the chromium–krypton neutral-atom pair in isolation (lowest electronic state found, relative to the separate atoms) was studied in scalar-relativistic CCSD(T) (remark: not checked against measurements; less sure, as one determinant describes the pair poorly), where its pair potential V(r) at r = 1.5 Å equals 17.01 eV and its pair potential V(r) at r = 1.6 Å equals 11.64 eV.
the iodine–mercury neutral-atom pair in isolation (lowest electronic state found, relative to the separate atoms) was studied in scalar-relativistic LDA (remark: not checked against measurements), where its pair potential V(r) at r = 0.9 Å equals 564.1 eV, its pair potential V(r) at r = 1 Å equals 357.0 eV, its pair potential V(r) at r = 1.1 Å equals 227.3 eV, its pair potential V(r) at r = 1.2 Å equals 146.0 eV, its pair potential V(r) at r = 1.3 Å equals 94.60 eV and its pair potential V(r) at r = 1.4 Å equals 61.70 eV.
Within scalar-relativistic MP2, an isolated pair of neutral As and Rh atoms (lowest electronic state found, relative to the separate atoms) (remark: not checked against measurements) is found to have a pair potential V(r) at r = 1 Å of 164.5 eV, a pair potential V(r) at r = 1.1 Å of 100.6 eV, a pair potential V(r) at r = 1.2 Å of 60.57 eV, a pair potential V(r) at r = 1.3 Å of 35.34 eV and a pair potential V(r) at r = 1.4 Å of 19.57 eV.
Within scalar-relativistic ωB97M-V, the chlorine–germanium neutral-atom pair in isolation (lowest electronic state found, relative to the separate atoms) (remark: not checked against measurements) is found to have a pair potential V(r) at r = 0.2 Å of 10199.1 eV, a pair potential V(r) at r = 0.25 Å of 6290.9 eV, a pair potential V(r) at r = 0.3 Å of 4059.1 eV, a pair potential V(r) at r = 0.35 Å of 2751.4 eV, a pair potential V(r) at r = 0.4 Å of 1951.6 eV and a pair potential V(r) at r = 0.45 Å of 1436.3 eV.
Within scalar-relativistic Hartree-Fock, the potassium–strontium neutral-atom pair in isolation (lowest electronic state found, relative to the separate atoms) (remark: not checked against measurements) is found to have a pair potential V(r) at r = 2 Å of 7.844 eV, a pair potential V(r) at r = 2.2 Å of 5.038 eV, a pair potential V(r) at r = 2.4 Å of 3.378 eV, a pair potential V(r) at r = 2.6 Å of 2.390 eV, a pair potential V(r) at r = 2.8 Å of 1.749 eV and a pair potential V(r) at r = 3 Å of 1.305 eV.
Within scalar-relativistic LDA, the titanium–vanadium neutral-atom pair in isolation (lowest electronic state found, relative to the separate atoms) (remark: not checked against measurements) is found to have a pair potential V(r) at r = 1.8 Å of -4.751 eV.
the chromium–manganese neutral-atom pair in isolation (lowest electronic state found, relative to the separate atoms) was studied in scalar-relativistic MP2 (remark: not checked against measurements), where its pair potential V(r) at r = 0.6 Å equals 529.3 eV, its pair potential V(r) at r = 0.7 Å equals 276.6 eV, its pair potential V(r) at r = 0.8 Å equals 151.1 eV, its pair potential V(r) at r = 0.9 Å equals 83.27 eV, its pair potential V(r) at r = 1.8 Å equals 2.383 eV and its pair potential V(r) at r = 2 Å equals 1.100 eV.
Within scalar-relativistic PBE0, an isolated pair of neutral Si and Sr atoms (lowest electronic state found, relative to the separate atoms) (remark: not checked against measurements) is found to have a pair potential V(r) at r = 0.2 Å of 9963.3 eV, a pair potential V(r) at r = 0.25 Å of 6150.8 eV, a pair potential V(r) at r = 0.3 Å of 4003.1 eV, a pair potential V(r) at r = 0.35 Å of 2745.2 eV, a pair potential V(r) at r = 0.4 Å of 1971.9 eV and a pair potential V(r) at r = 0.45 Å of 1462.2 eV.
an isolated pair of neutral Co and Rb atoms (lowest electronic state found, relative to the separate atoms) was studied in scalar-relativistic LDA (remark: not checked against measurements), where its pair potential V(r) at r = 1.2 Å equals 37.21 eV, its pair potential V(r) at r = 1.3 Å equals 22.27 eV, its pair potential V(r) at r = 1.4 Å equals 12.91 eV, its pair potential V(r) at r = 1.5 Å equals 7.117 eV, its pair potential V(r) at r = 1.6 Å equals 3.640 eV and its pair potential V(r) at r = 1.8 Å equals 0.508 eV.
the sodium–copper neutral-atom pair in isolation (lowest electronic state found, relative to the separate atoms) was studied in scalar-relativistic ωB97M-V (remark: not checked against measurements), where its pair potential V(r) at r = 1.6 Å equals 2.555 eV, its pair potential V(r) at r = 1.8 Å equals 0.330 eV, its pair potential V(r) at r = 2 Å equals -0.792 eV and its pair potential V(r) at r = 2.2 Å equals -1.341 eV.
an isolated pair of neutral He and Xe atoms (lowest electronic state found, relative to the separate atoms) was studied in scalar-relativistic Hartree-Fock (remark: the same calculation in r2SCAN missed its lab check on noble gases' repulsion below 80 eV), where its pair potential V(r) at r = 0.8 Å equals 71.48 eV, its pair potential V(r) at r = 0.9 Å equals 48.20 eV, its pair potential V(r) at r = 1 Å equals 33.94 eV, its pair potential V(r) at r = 1.1 Å equals 24.82 eV, its pair potential V(r) at r = 1.2 Å equals 18.59 eV and its pair potential V(r) at r = 1.3 Å equals 14.09 eV.
the titanium–niobium neutral-atom pair in isolation (lowest electronic state found, relative to the separate atoms) was studied in scalar-relativistic Hartree-Fock (remark: not checked against measurements), where its pair potential V(r) at r = 0.6 Å equals 886.9 eV, its pair potential V(r) at r = 0.7 Å equals 527.8 eV, its pair potential V(r) at r = 0.8 Å equals 311.3 eV, its pair potential V(r) at r = 0.9 Å equals 186.9 eV, its pair potential V(r) at r = 1 Å equals 116.7 eV and its pair potential V(r) at r = 1.1 Å equals 73.56 eV.